Simulation summary

r2SCAN+rVV10 run on Rb₄CeDy₃S₈ in R-3m, no. 166 finished: net moment μ_net not counting the dysprosium 4f electrons = 1 μB per formula unit, magnetisation without the dysprosium 4f contribution = 0.026 T
r2SCAN shifted to the HSE06 gap+SOC run on RbAuPo in Pmma, no. 51 finished: refractive index n (λ → ∞) = 2.99, electronic dielectric constant = 8.97, refractive index n (λ = 589 nm) = 3.77, optical anisotropy Δn in the long-wavelength limit = 1.378, birefringence at 589 nm = 2.890, threshold energy for direct absorption of 1 per micrometer = 1.10 eV
DFT-r2SCAN run on LaCu in Cmcm, no. 63 finished: unscreened plasma frequency = 3.50 eV, root-mean-square Fermi velocity = 3.97 ×10⁵ m/s, resistivity–mean free path product (ρλ) = 17.1 ×10⁻¹⁶ Ω m², lowest plasma frequency ω_p = 3.01 eV, maximum plasma frequency = 3.74 eV, ρ × λ (best axis) = 15.1 ×10⁻¹⁶ Ω m²
DFT-r2SCAN run on Sr₃Ag₃Zn₂ in Cmcm, no. 63 finished: ρλ figure of merit along the worst transport axis = 31.8 ×10⁻¹⁶ Ω m²
r2SCAN+rVV10 run on Ag₂AlSbSe₄ in P1, no. 1 finished: energy separation between the two highest valence bands = 0.36 eV
DFT-r2SCAN run on Co2ZnGa in P4/mmm finished: ε_2 at 3 eV excluding the intraband (Drude) term = 11, ε_2 at 5 eV excluding the intraband (Drude) term = 13
DFT-r2SCAN run on VPt2Ag in P4/mmm finished: unscreened intraband plasma energy = 5.11 eV, lowest plasmon energy = 10.69 eV, plasmonic quality factor −ε_1/ε_2 at 633 nm = 0.10, total solar absorptance of an opaque surface = 33 %, VLT (10 nm film) = 15 %, average interband ε₂ between 800 and 2500 nm = 47
DFT-r2SCAN run on Pd₈Cu₂Au₃ in P2/m, no. 10 finished: average interband ε₂ between 800 and 2500 nm = 49